Calculated properties

## wurtzite aluminium nitride, C-on-Al substitution, charge -2, spin 1/2, about Cs symmetry, nucleus: N with 1 C at 1.53 Å and 3 Al at 1.88 to 1.95 Å, 1.53 Å from the atom with the most spin, mean of 2 alike
HSE06 results
remark: this charge is never the stable one
isotropic ¹⁴N hyperfine coupling a: 0.89 MHz
axial ¹⁴N hyperfine coupling b (A∥ = a + 2b): 3.24 MHz
quadrupole coupling eQVzz/h of ¹⁴N: 2.81 MHz
field-gradient asymmetry η: 0.20
net spin on the atom (in its Voronoi cell): 0.059 electrons
net s spin on the atom (in its PAW sphere): 0.001 electrons

## germanium (Fd3̄m), Ge-site Sb at the (111) ESF, q = +1
HSE06 on r2SCAN geometries (VASP) results
remark: not checked against measurements
segregation energy (on the site nearest the fault plane, negative if bound): -0.023 eV
segregation energy (on the lowest site near the fault, negative if bound): -0.048 eV

## gaseous In(O)H, name: hydridooxoindium
ωB97M-V//ωB97X-D3(BJ) results
remark: not checked against measurements
vertical ionization energy: 9.12 eV
adiabatic ionization energy: 8.88 eV
adiabatic electron affinity: 0.95 eV

## gaseous HfCl3(Me-amd), Me-amd: N,N'-dimethylacetamidinato
PBE0-D3(BJ) results
shortest Hf-Cl distance (centre to ligand): 2.340 Å
longest Hf-Cl distance (centre to ligand): 2.366 Å
shortest Hf-N distance (centre to ligand): 2.149 Å
longest Hf-N distance (centre to ligand): 2.191 Å
intrinsic atomic orbital charge on the central Hf: 1.32 e
Bader charge on the central Hf: 2.51 e

## gaseous Ru(C2H5)Cp(CO)2, 10 Pa mixed with 100 Pa of N₂
unimolecular rate theory on r2SCAN-D4//PBE0-D3(BJ) results
remark: the same calculation in ωB97M-V missed its lab check on main-group rates
log10 of an upper bound on the total one-step unimolecular decomposition rate in s⁻¹ (100 °C): -6.5
log10 of an upper bound on the total one-step unimolecular decomposition rate in s⁻¹ (200 °C): -1.3
log10 of an upper bound on the total one-step unimolecular decomposition rate in s⁻¹ (300 °C): 2.2
log10 of an upper bound on the total one-step unimolecular decomposition rate in s⁻¹ (400 °C): 4.6
temperature at which an upper bound on the total one-step unimolecular decomposition rate reaches 0.01 s⁻¹: 185 °C

## a-InGaZnO (In:Ga:Zn = 2:2:1), O atom (bonded to 3 Ga at 1.87 to 1.98 Å), sample 2, generated by quenching, no defect introduced
r²SCAN results
remark: such values missed their lab check; a learned potential made the glass
quadrupole coupling C_Q of ¹⁷O: 6.19 MHz
field-gradient asymmetry η: 0.26

## non-crystalline Ga₂O₃, Ga atom (bonded to 5 O at 1.86 to 2.24 Å), sample 4, generated by quenching, no defect introduced
r²SCAN results
remark: such values missed their lab check; a learned potential made the glass
quadrupole coupling C_Q of ⁷¹Ga: -17.6 MHz
field-gradient asymmetry η: 0.77

## clean (110) surface of tungsten, C atom (bonded to 3 H and C; one of 2 alike) of intact adsorbed iPrOH, 0.88 nm⁻² coverage
r2SCAN+rVV10 results
bond length C-H: 1.09 Å
bond length C-C: 1.51 Å
height above the adsorbate-free surface's top heavy atom: 4.0 Å